First-principles data

At the PBEsol level, the (11-20) surface plane of Y2CS [P6_3/mmc, no. 194] (d_slab = 5.5 Å) shows an EA of 3.03 eV.
At the r²SCAN level, a Pd atom occupying a Pt lattice site (Pd_Pt) (site 1 of 3) in Ba2Pt4Ga3Sb [C222, no. 21] (on 1 of 12 sublattice sites) shows a DOS within ~0.4 eV of EF of 0.392 states/eV per atom.
At the DD-RSH-CAM level, Al4PAs3 [Pm, no. 6] shows a theoretical width of the largest electronic gap close to EF of 2.364 eV and a theoretical ε(lowest unoccupied) − ε(highest occupied) of 2.364 eV.
When undoped KTa0.5Nb0.5O3 (alloy) is measured, the band gap is 3.6 eV. According to PBEsol, Hf substituting for Nb in K2TaNbO6 [I4mm] (1 in 4) has a theoretical width of the largest electronic gap close to EF of 1.740 eV and a theoretical ε(lowest unoccupied) − ε(highest occupied) of 0.000 eV.
According to r²SCAN, a Pd atom occupying a Mg lattice site (Pd_Mg) in wurtzite MgTe (on 1 of 36 sublattice sites) has a lattice parameter along the a axis of 4.575 Å, a c-axis length of 7.432 Å, an avg. dopant–NN distance (4 neighbors) of 2.706 Å and a volume change per atom of -0.391 %.
According to r2SCAN+SOC, a neutral Pd vacancy defect (Vac_Pd) in Nb3Pd [Pm-3n, no. 223] (32-atom host supercell, Nb-rich regime) (remark: doubtful: it includes the strain energy of another functional's geometry) has a formation enthalpy of 3.10 eV.
At the PBEsol level, the (0 1 0) surface plane of BaIr2Sn2 [Fddd, no. 70] (d_slab = 11.5 Å) shows a specific surface energy of 1.06 J m⁻².
At the PET-OMat-S (machine-learned potential) level, a neutral S vacancy defect (Vac_S) (3-fold site) in Tl2ZrS3 [P2_1/m, no. 11] (pure-element reservoirs, 24-atom supercell) (remark: doubtful: it includes the strain energy of another functional's geometry) shows a formation enthalpy of 3.36 eV.
At the r²SCAN level, the (11-20) surface of BaAg2Al [R-3m] (11.4 Å film) shows a specific surface energy of 0.80 J m⁻².
At the vdW-DF2 level, a Sn atom occupying a P lattice site (Sn_P) (site 4 of 6) in RuP3 [P-1, no. 2] (on 1 of 36 sublattice sites) (remark: doubtful: it includes the strain energy of another functional's geometry) shows a ΔE_sub of 2.34 eV.
At the HSE06 level, the (1 0 0) surface plane of Rb2NiH4 [I4/mmm, no. 139] (d_slab = 5.9 Å) shows a theoretical bandgap of 3.11 eV.
At the HSE06 level, rhombohedral perovskite LaNiO3 shows a spin polarization near the Fermi level of 100 %.
At the MS-PBEl level, ZrTiNi2Ge2 [P-4m2, no. 115] shows a ΔH_mix relative to TiNiGe (F-43m) and ZrNiGe (F-43m) of 19.12 meV/atom.
According to SOGGA, a Bi atom occupying a Te lattice site (Bi_Te) (next to 1 Hg and 3 Zn) in HgZnSTe [P2, no. 3] (on 1 of 6 sublattice sites) (remark: doubtful: it includes the strain energy of another functional's geometry) has a ΔE_sub of 1.48 eV.
According to HSE06, a B atom occupying an O lattice site (B_O) (next to 1 Mg and 3 Nb) in Mg3Nb6O11 [P-3m1, no. 164] (on 1 of 22 sublattice sites) has a theoretical ε(lowest unoccupied) − ε(highest occupied) of 0.000 eV.
According to LDA, an Au atom occupying a Rh lattice site (Au_Rh) (next to 2 Cu, 6 Mg and 6 Rh) in Mg5Rh6Cu [C2/m, no. 12] (on 1 of 12 sublattice sites) (remark: doubtful: it includes the strain energy of another functional's geometry) has a ΔE_sub of -0.85 eV.
According to r2SCAN+D3(BJ), a Cl atom occupying a Se lattice site (Cl_Se) (site 1 of 3) in Hg2Zn6S5Se3 [R3m, no. 160] (on 1 of 9 sublattice sites) has a theoretical ε(lowest unoccupied) − ε(highest occupied) of 0.000 eV.
At the r2SCAN+SOC level, an In atom occupying a Cd lattice site (In_Cd) in Ca2CdBi2 [Cmc2_1, no. 36] (on 1 of 6 sublattice sites) (remark: doubtful: it includes the strain energy of another functional's geometry) shows a ΔE_sub of 0.68 eV.
At the r²SCAN level, YAg9Bi2 [P-1, no. 2] shows a lattice parameter along the a axis of 5.644 Å, a lattice parameter b of 5.645 Å and a c-axis length of 9.712 Å.
At the mBEEF level, a Ta atom occupying a Zr lattice site (Ta_Zr) in ZrNb2CN2 [P-3m1, no. 164] (on 1 of 4 sublattice sites) shows a DOS within ~0.4 eV of EF of 0.398 states/eV per atom.
According to r²SCAN, Sc7BiTe2Se2 [P1] (middle pair) (remark: doubtful: it includes the strain energy of another functional's geometry) has an energy of the pair relative to the two isolated defects of -1.941 eV.
At the optB88-vdW level, the (010) surface of SrScCuTe3 [P21/m] (6.3 Å film) (remark: doubtful: it includes the strain energy of another functional's geometry) shows a specific surface energy of 0.79 J m⁻².
At the mBEEF level, a neutral Cu interstitial in Ga3Al3P4As2 [P-4m2] (24-atom cell, from the pure elements) (remark: doubtful: it includes the strain energy of another functional's geometry) shows a formation enthalpy of 2.08 eV.
At the MS2 level, Sb4SiSe2S6 [R3m, no. 160] shows a formation energy per atom of -0.31 eV/atom.